DFT results

We ran PBEsol on HSE06 geometries on a vacancy of Al in alpha-Al2O3 (space group R-3c) (charge -1, spin 1, about C1 symmetry, nucleus: Al with 6 O at 1.82 to 1.97 Å, 1.93 Å from the atom with the most spin) (remark: the isotropic part lacks core polarization) and found that its isotropic ²⁷Al hyperfine coupling a is -8.56 MHz and its axial ²⁷Al hyperfine coupling b (A∥ = a + 2b) is 0.45 MHz. We ran hybrid DFT (HSE06) on a vacancy–hydrogen defect pair (V_N–H_i) in wurtzite AlN (space group P63mc) (charge +1, spin 1/2, about C1 symmetry, nucleus: Al with 4 N at 1.88 to 1.90 Å, 3.02 Å from the atom with the most spin) (remark: this charge is never the stable one; the isotropic part lacks core polarization) and found that its isotropic ²⁷Al hyperfine coupling a is 15.4 MHz and its axial ²⁷Al hyperfine coupling b (A∥ = a + 2b) is 1.06 MHz.